| Crystal | System | Functional | Remark | Result |
|---|---|---|---|---|
| methylated a-SiO2 slab modeling SiOCH, bearing 2.8 Si-CH3 groups and 1.4 OH groups per nm² | reaction Ru(tmm)(CO)3 → Ru(tmm)(CO)2* + CO (Ru(tmm)(CO)3 = tricarbonyl(trimethylenemethane)ruthenium) at a full inhibitor layer of (dimethylamino)dimethyl(octyl)silane (bound by SiMe2(nOct)(NMe2) + H* → SiC10H23* + C2H7N; 0.7 per nm²), 1.45 nm² cell, gas at 10 Pa | transition-state theory on r2SCAN+rVV10 | not checked against measurements; one patch of a glass that a learned potential made; the slab may have a lower form; with estimated vibrations | common logarithm of the net per-site reaction rate in s⁻¹ at 150 °C, competition from other reactions ignored -18.4; common logarithm of the net per-site reaction rate in s⁻¹ at 250 °C, competition from other reactions ignored -15.0; common logarithm of the net per-site reaction rate in s⁻¹ at 350 °C, competition from other reactions ignored -12.7 |
| amorphous HfO2 surface bearing 6.7 OH groups per nm² | reaction O-H* + HfCl4 → O-HfCl3* + HCl at a full inhibitor layer of ethanethiol (bound by EtSH + OH* → C2H5S* + H2O; 3.3 per nm²), 1.19 nm² cell, gas at 10 Pa | transition-state theory on ωB97M-V//r2SCAN+rVV10 | not checked against measurements; from a constrained structure, not a true saddle; one patch of a glass that a learned potential made; the separated products may be too high; with estimated vibrations | common logarithm of the net per-site reaction rate in s⁻¹ at 150 °C, competition from other reactions ignored 4.0; common logarithm of the net per-site reaction rate in s⁻¹ at 250 °C, competition from other reactions ignored 4.1; common logarithm of the net per-site reaction rate in s⁻¹ at 350 °C, competition from other reactions ignored 4.1 |
| amorphous Si3N4 with 4.3 NH2 and 4.3 NH per nm² | reaction Ru(tmm)(CO)3 → Ru(tmm)(CO)2* + CO (Ru(tmm)(CO)3 = tricarbonyl(trimethylenemethane)ruthenium) at a full inhibitor layer of butylamine (bound by BuNH2 → C4H11N*; 1.7 per nm²), less one molecule per cell,, 1.16 nm² cell, gas at 10 Pa | transition-state theory on ωB97M-V//r2SCAN+rVV10 | not checked against measurements; a lower path may exist; an unconfirmed saddle; its edge-sharing tetrahedra may be unusually reactive; one patch of a glass that a learned potential made; other bonds change too; the slab has a lower form; the top may be a constrained point on the way into the layer; with estimated vibrations | common logarithm of the net per-site reaction rate in s⁻¹ at 150 °C, competition from other reactions ignored -10.1; common logarithm of the net per-site reaction rate in s⁻¹ at 250 °C, competition from other reactions ignored -8.3; common logarithm of the net per-site reaction rate in s⁻¹ at 350 °C, competition from other reactions ignored -7.0 |
| amorphous Al2O3 surface bearing 7.2 OH groups per nm² | reaction O-H* + MoO2Cl2 → O-MoO2Cl* + HCl at a full inhibitor layer of butanoic acid (bound by nPrCOOH + OH* → C4H7O2* + H2O; 4.5 per nm²), 1.11 nm² cell, gas at 10 Pa | transition-state theory on optB88-vdW//r2SCAN+rVV10 | not checked against measurements; from a constrained structure, not a true saddle; one patch of a glass that a learned potential made; the constraint may raise the top; the slab has a lower form; the true top may be higher; with estimated vibrations | common logarithm of the net per-site reaction rate in s⁻¹ at 250 °C, competition from other reactions ignored -19.3; common logarithm of the net per-site reaction rate in s⁻¹ at 400 °C, competition from other reactions ignored -15.1; common logarithm of the net per-site reaction rate in s⁻¹ at 550 °C, competition from other reactions ignored -12.3 |
| clean Ru(0001) surface | reaction [C6H15O3Si]* + MoO2Cl2 → Cl* + [C6H15O3Si]MoO2Cl* at a full inhibitor layer of trimethoxy(propyl)silane (bound by Si(nPr)(OMe)3 → SiC6H15O3* + ½ H2; 1.9 per nm²), 1.57 nm² cell, gas at 10 Pa | transition-state theory on r2SCAN+rVV10 | not checked against measurements; from a constrained structure, not a true saddle; other bonds change too; the adsorbed precursor is ionized, so this holds only at about one per cell; the product can fall back, so it assumes a further step that takes 1 s; the top may be a constrained point on the way into the layer; with estimated vibrations | common logarithm of the net per-site reaction rate in s⁻¹ at 250 °C, competition from other reactions ignored -0.5; common logarithm of the net per-site reaction rate in s⁻¹ at 400 °C, competition from other reactions ignored -3.4; common logarithm of the net per-site reaction rate in s⁻¹ at 550 °C, competition from other reactions ignored -5.2 |
| bare W(110) | reaction [C11H19O2]* + HfCl4 → Cl* + [C11H19O2]HfCl3* at a full inhibitor layer of 2,2,6,6-tetramethyl-3,5-heptanedione (enol) (bound by Hthd → C11H19O2* + ½ H2; 1.3 per nm²), 1.48 nm² cell, gas at 10 Pa | transition-state theory on rev-vdW-DF2//r2SCAN+rVV10 | not checked against measurements; from a constrained structure, not a true saddle; the product can fall back, so it assumes a further step that takes 1 s; the top may be a constrained point on the way into the layer; with estimated vibrations | common logarithm of the net per-site reaction rate in s⁻¹ at 150 °C, competition from other reactions ignored -19.6; common logarithm of the net per-site reaction rate in s⁻¹ at 250 °C, competition from other reactions ignored -18.5; common logarithm of the net per-site reaction rate in s⁻¹ at 350 °C, competition from other reactions ignored -17.8 |